Computed values

* Si-substituted Hf site at the (-111) twin boundary of monoclinic-phase HfO2, charge 0, one solute atom per 1.32 nm²: r2SCAN meta-GGA (remark: not checked against measurements) Rice-Wang change in the work of separation per solute atom (negative if embrittling) (solute left where the cleavage finds it) 2.63 eV, change in the work of separation per area (solute left where the cleavage finds it) 0.32 J/m², free-surface segregation energy from a substitutional site in bulk HfO2 (negative if bound) (solute left where the cleavage finds it) 1.16 eV
* reaction Ru(acac)2(CO)2* + O* → Ru(CH3C(O)CHC(CH2)O)(acac)(CO)2* + OH* on Ru(10-15), acac: acetylacetonate: RPBE//rev-vdW-DF2 (remark: this method puts whole depositions too far uphill) reaction energy (each species adsorbed separately) -0.48 eV
* bilayer of MoSiGeN4 (N-Ge-N-Mo-N-Si-N from the bottom) on MoSi2N4 in AbBcBbA CaAbAaC stacking, sites lettered from the bottom, anions in capitals, strained to a common lattice: r2SCAN+rVV10 (remark: not checked against measurements) energy relative to AbBcBbA BcCaCcB stacking 4.10 meV per unit cell, interlayer spacing between the facing atomic planes 2.939 Å, electrostatic potential step (vacuum above minus below) 485.9 mV, interlayer shear mode of rigid layers 17.5 cm-1, interlayer breathing mode of rigid layers 32.8 cm-1, electron transfer from the lower layer to the upper 1.83 ×10¹² cm⁻²
* amorphous ZrO2 on amorphous Al2O3, O atom (bonded to 3 Zr at 2.02 to 2.21 Å; 2.3 Å from the defect's centre; 0.7 Å into the amorphous ZrO2 from the interface) at an O vacancy (charge 0; 1.8 Å into the amorphous ZrO2 from the interface) in a stack: r2SCAN ΔSCF on HSE06 geometries (remark: atoms' shifts narrowly missed their lab check; one small model of the interface) core-level O 1s binding-energy shift (relative to the mean line inside the amorphous ZrO2 without the defect) 0.06 eV
* gaseous GeH3(NCO), name: (isocyanato)germane: binary-encounter-Bethe (BEB) theory on G0W0 levels//ωB97X-D3(BJ) (remark: this method missed its lab check) peak total electron-impact ionization cross section 8.97 Å²
* Ge(100)-p(2×2) (clean, buckled dimers), band of the rock of CH3 bonded to N (mixed with the antisymmetric N-C stretch of CH3 bonded to N; the 4th highest in wavenumber of 4 such; one mode per cell) at the reacting site after the step SiMe3(NMe2) → SiMe3* + NMe2*, 1.3 nm² cell: rev-vdW-DF2 (remark: the product may have lower forms) harmonic wavenumber 1036 cm-1
* single Rh adatom on one-layer WS2: rev-vdW-DF2 (remark: the same calculation in r2SCAN+rVV10 missed its lab check on barriers) hopping diffusion barrier in the easiest direction 0.811 eV
* a-In-Zn-O (cation ratio In:Zn = 1:2), O atom (neighbours Zn at 1.93 Å (which has 4 O), Zn at 1.97 Å (4 O), Zn at 1.97 Å (4 O), In at 2.20 Å (5 O); 2.74 Å from the defect) at an O vacancy (charge 0; the missing O was bonded to 2 In and 2 Zn; nearest metals Zn at 1.7 Å, In at 2.1 Å, In at 2.1 Å, Zn at 2.7 Å and Zn at 3.3 Å): r2SCAN ΔSCF (remark: not checked against measurements; a learned potential made the glass; it may ionize in a larger cell) core-level O 1s binding-energy shift (relative to its element's mean in the defect-free film) 0.19 eV